When Ba3Al2MoO8 in P-3m1 is calculated with r2SCAN+U, the electron mass (in the ab plane) is 3.4 m_e.
When Gd3NSe3 in Pnma is calculated with r2SCAN, the electron mass (along b) is 0.28 m_e, the electron mass (along c) is 1.2 m_e and the electron mass (along a) is 1.8 m_e.
When rhombohedral Rb<sub>2</sub>TlScBr<sub>6</sub> in No. 148 is calculated with r2SCAN+rVV10, the electron mass (in the ab plane) is 2.0 m_e and the electron mass (along c) is 3.4 m_e.
When tetragonal LiThF<sub>5</sub> in No. 88 is calculated with r2SCAN, the electron mass (along c) is 38 m_e.
When triclinic BaFeCr<sub>2</sub>O<sub>8</sub> in No. 2 is calculated with r2SCAN+U, the electron mass (at 5° from c) is 12 m_e, the electron mass (at 9° from the normal to the bc plane) is 15 m_e and the electron mass (at 9° from b) is 25 m_e.
We ran r2SCAN on monoclinic LaGa<sub>3</sub>SnS<sub>7</sub> in No. 14 and found that its electron mass (at 10° from a) is 1.4 m_e, its electron mass (at 10° from the normal to the ab plane) is 2.5 m_e and its electron mass (along b) is 2.9 m_e.
When CoBO3 in P-1 is calculated with r2SCAN+U, the electron mass (at 2° from [1−1−1]) is 21 m_e and the electron mass (at 9° from [01−1]) is 44 m_e.
We ran r2SCAN on GdYO2Se in P3m1 and found that its electron mass (in the ab plane) is 0.82 m_e and its electron mass (along c) is 0.96 m_e.
When triclinic TlHgF<sub>6</sub> in No. 2 is calculated with r2SCAN+rVV10, the electron mass (at 12° from [011]) is 5.2 m_e and the electron mass (at 7° from [01−1]) is 16 m_e.
When monoclinic SbS<sub>2</sub> in No. 12 is calculated with r2SCAN+rVV10, the electron mass (along b) is 0.26 m_e, the electron mass (at 3° from a) is 0.83 m_e and the electron mass (at 3° from the normal to the ab plane) is 1.6 m_e.
We ran r2SCAN on FrBi(SeO4)2 in R-3 and found that its electron mass (in the ab plane) is 0.57 m_e and its electron mass (along c) is 1.1 m_e.
We ran r2SCAN+rVV10 on orthorhombic CaAl<sub>4</sub>Se<sub>7</sub> in No. 31 and found that its electron mass (along a) is 0.25 m_e, its electron mass (along c) is 0.72 m_e and its electron mass (along b) is 1.3 m_e.
We ran r2SCAN+rVV10 on triclinic C<sub>11</sub>H<sub>9</sub>FN<sub>2</sub>O<sub>2</sub> in No. 2 and found that its electron mass (at 16° from c) is 7.0 m_e, its electron mass (at 25° from [111]) is 14 m_e and its electron mass (at 27° from a) is 37 m_e.
When tetragonal Rb<sub>2</sub>Li<sub>2</sub>TeSe in No. 99 is calculated with r2SCAN+rVV10, the electron mass (in the ab plane) is 0.32 m_e and the electron mass (along c) is 0.25 m_e.
When KCuSe in P63/mmc is calculated with r2SCAN, the electron mass (in the ab plane) is 0.10 m_e and the electron mass (along c) is 0.46 m_e.
When triclinic C<sub>13</sub>H<sub>17</sub>ClN<sub>4</sub>O in No. 2 is calculated with r2SCAN+rVV10, the electron mass (at 9° from the normal to the ac plane) is 6.2 m_e and the electron mass (at 8° from a) is 13 m_e.
When Mg3CrN4 in Pmn21 is calculated with r2SCAN, the electron mass (along a) is 2.3 m_e, the electron mass (along c) is 2.3 m_e and the electron mass (along b) is 13 m_e.
When orthorhombic Na<sub>3</sub>BaEu<sub>2</sub>BiSb<sub>2</sub> in No. 38 is calculated with r2SCAN+rVV10, the electron mass (along a) is 0.12 m_e, the electron mass (along c) is 0.86 m_e and the electron mass (along b) is 1.4 m_e.
When trigonal SrTiIrO<sub>6</sub> in No. 149 is calculated with r2SCAN, the electron mass (in the ab plane) is 5.2 m_e and the electron mass (along c) is 35 m_e.
We ran r2SCAN on tetragonal CdGeN<sub>2</sub> in No. 122 and found that its electron mass (in the ab plane) is 0.16 m_e and its electron mass (along c) is 0.14 m_e.
When tetragonal BaSrTiO<sub>4</sub> in No. 107 is calculated with r2SCAN, the electron mass (in the ab plane) is 0.47 m_e.
When Ag5BiF8 in I-4 is calculated with r2SCAN, the electron mass (in the ab plane) is 1.5 m_e and the electron mass (along c) is 3.6 m_e.
When trigonal Fr<sub>3</sub>ICl<sub>2</sub> in No. 164 is calculated with r2SCAN+rVV10, the electron mass (in the ab plane) is 0.36 m_e and the electron mass (along c) is 0.34 m_e.
When ScUS4 in C2/m is calculated with r2SCAN+rVV10, the electron mass (at 8° from c) is 4.1 m_e, the electron mass (along b) is 8.6 m_e and the electron mass (at 8° from the normal to the bc plane) is 16 m_e.
We ran r2SCAN+rVV10 on monoclinic Tl<sub>3</sub>TeCl<sub>7</sub> in No. 8 and found that its electron mass (at 4° from a) is 0.23 m_e, its electron mass (along b) is 0.91 m_e and its electron mass (at 4° from the normal to the ab plane) is 2.0 m_e.
We ran r2SCAN+rVV10 on monoclinic NbOI<sub>2</sub>Cl in No. 5 and found that its electron mass (at 5° from c) is 2.6 m_e, its electron mass (along b) is 7.0 m_e and its electron mass (at 5° from the normal to the bc plane) is 15 m_e.
We ran r2SCAN+U on rhombohedral Sr<sub>3</sub>Mn<sub>2</sub>O<sub>6</sub> in No. 167 and found that its electron mass (in the ab plane) is 7.2 m_e and its electron mass (along c) is 5.2 m_e.
We ran r2SCAN on orthorhombic MgSeO<sub>4</sub> in No. 62 and found that its electron mass (along a) is 0.47 m_e, its electron mass (along c) is 0.57 m_e and its electron mass (along b) is 0.68 m_e.
When rhombohedral Rb<sub>3</sub>Sc<sub>3</sub>TiSe<sub>8</sub> in No. 166 is calculated with r2SCAN+rVV10, the electron mass (in the ab plane) is 1.3 m_e and the electron mass (along c) is 4.2 m_e.
We ran r2SCAN on monoclinic Ba<sub>3</sub>Np<sub>2</sub>PuO<sub>9</sub> in No. 12 and found that its electron mass (along c) is 40 m_e.
We ran r2SCAN on trigonal BaAs<sub>2</sub>O<sub>6</sub> in No. 162 and found that its electron mass (in the ab plane) is 0.45 m_e and its electron mass (along c) is 0.63 m_e.
We ran r2SCAN+rVV10 on monoclinic K<sub>3</sub>CeY<sub>2</sub>Se<sub>6</sub> in No. 12 and found that its electron mass (at 7° from c) is 1.4 m_e and its electron mass (across that direction) is 1.3 m_e.